Computed values

Within r2SCAN meta-GGA, V2Ni3Pt4 (C2/m) is found to have a field gradient Vzz (V) of 1.67 ×10²¹ V/m², a field gradient's asymmetry (V) of 0.35, a quadrupole coupling size (V) of 2.10 MHz and a highest NQR line (V) of 0.443 MHz.
Within r2SCAN meta-GGA, BiOF (P2_1/c) is found to have a field gradient Vzz (Bi) of -41.7 ×10²¹ V/m², a field gradient's asymmetry (Bi) of 0.27, a quadrupole coupling size (Bi) of 426 MHz, a highest NQR line (Bi) of 70.5 MHz, a field gradient Vzz (O) of -6.35 ×10²¹ V/m² and a field gradient's asymmetry (O) of 0.11.
Within r²SCAN+rVV10, Ag3TaTe4 (P-43m) is found to have a field gradient Vzz (Ag) of -4.10 ×10²¹ V/m², a field gradient's asymmetry (Ag) of 0.00, a field gradient Vzz (Ta) of 0.00 ×10²¹ V/m², a field gradient Vzz (Te) of -6.59 ×10²¹ V/m² and a field gradient's asymmetry (Te) of 0.00.
Within r²SCAN+U, Na3Mn2SbO6 (C2/m) is found to have a field gradient Vzz (Mn) of 3.02 ×10²¹ V/m², a field gradient's asymmetry (Mn) of 0.15, a quadrupole coupling size (Mn) of 24.1 MHz, a highest NQR line (Mn) of 7.20 MHz, a field gradient Vzz (Sb) of 1.77 ×10²¹ V/m² and a field gradient's asymmetry (Sb) of 0.92.
AgMgCr2O8 (C2/m) was studied in r2SCAN meta-GGA, where its field gradient Vzz (Cr) equals 0.81 ×10²¹ V/m², its field gradient's asymmetry (Cr) equals 0.15, its quadrupole coupling size (Cr) equals 2.93 MHz and its highest NQR line (Cr) equals 1.47 MHz.
Na2Hf(OH)6 (R-3) was studied in r²SCAN+rVV10, where its field gradient Vzz (Na) equals 0.46 ×10²¹ V/m², its field gradient's asymmetry (Na) equals 0.00, its quadrupole coupling size (Na) equals 1.16 MHz, its highest NQR line (Na) equals 0.582 MHz, its field gradient Vzz (Hf) equals 2.36 ×10²¹ V/m² and its field gradient's asymmetry (Hf) equals 0.00.
Cs4ZnBi2 (C222_1) was studied in r²SCAN+rVV10, where its field gradient Vzz (Zn) equals -13.5 ×10²¹ V/m², its field gradient's asymmetry (Zn) equals 0.00, its quadrupole coupling size (Zn) equals 39.7 MHz, its highest NQR line (Zn) equals 11.9 MHz, its field gradient Vzz (Bi) equals 28.4 ×10²¹ V/m² and its field gradient's asymmetry (Bi) equals 0.51.
Within r2SCAN meta-GGA, K2BiF5 (Pnma) is found to have a field gradient Vzz (K) of 1.39 ×10²¹ V/m², a field gradient's asymmetry (K) of 0.81, a quadrupole coupling size (K) of 2.02 MHz, a highest NQR line (K) of 1.12 MHz, a field gradient Vzz (Bi) of -10.4 ×10²¹ V/m² and a field gradient's asymmetry (Bi) of 0.77.
LaY2Te3 (Immm) was studied in r²SCAN+rVV10, where its field gradient Vzz (La) equals -5.07 ×10²¹ V/m², its field gradient's asymmetry (La) equals 0.03, its quadrupole coupling size (La) equals 25.3 MHz, its highest NQR line (La) equals 5.41 MHz, its field gradient Vzz (Y) equals 1.38 ×10²¹ V/m² and its field gradient's asymmetry (Y) equals 0.15.
Within r2SCAN meta-GGA, Ba2Au3Si (Pmm2) is found to have a field gradient Vzz (Si) of -1.63 ×10²¹ V/m² and a field gradient's asymmetry (Si) of 0.60.
Within r2SCAN meta-GGA, Sr2NiCu6Zn (C2/m) is found to have a field gradient Vzz (Sr) of 1.91 ×10²¹ V/m², a field gradient's asymmetry (Sr) of 0.87, a quadrupole coupling size (Sr) of 14.1 MHz, a highest NQR line (Sr) of 2.19 MHz, a field gradient Vzz (Ni) of -2.90 ×10²¹ V/m² and a field gradient's asymmetry (Ni) of 0.20.
Within r²SCAN+rVV10, CsTl2Bi2Cl9 (P-3m1) is found to have a field gradient Vzz (Bi) of -5.88 ×10²¹ V/m², a field gradient's asymmetry (Bi) of 0.00, a quadrupole coupling size (Bi) of 60.0 MHz and a highest NQR line (Bi) of 10.0 MHz.
Within r²SCAN+U, Mg2Fe3O8 (C2/m) is found to have a field gradient Vzz (Mg) of -0.75 ×10²¹ V/m², a field gradient's asymmetry (Mg) of 0.24, a quadrupole coupling size (Mg) of 3.62 MHz and a highest NQR line (Mg) of 1.08 MHz.
Within r²SCAN+U, FrTi3F9 (C2/m) is found to have a field gradient Vzz (Fr) of 9.53 ×10²¹ V/m² and a field gradient's asymmetry (Fr) of 0.26.
K2Hg3Ta2S8 (C2) was studied in r²SCAN+rVV10, where its field gradient Vzz (K) equals 0.98 ×10²¹ V/m², its field gradient's asymmetry (K) equals 0.67, its quadrupole coupling size (K) equals 1.42 MHz, its highest NQR line (K) equals 0.763 MHz, its field gradient Vzz (Ta) equals 4.09 ×10²¹ V/m² and its field gradient's asymmetry (Ta) equals 0.72.
Ba2Pd5Si4 (Cmce) was studied in r2SCAN meta-GGA, where its field gradient Vzz (Ba) equals 13.7 ×10²¹ V/m², its field gradient's asymmetry (Ba) equals 0.96, its quadrupole coupling size (Ba) equals 78.2 MHz, its highest NQR line (Ba) equals 44.7 MHz, its field gradient Vzz (Si) equals 2.77 ×10²¹ V/m² and its field gradient's asymmetry (Si) equals 0.43.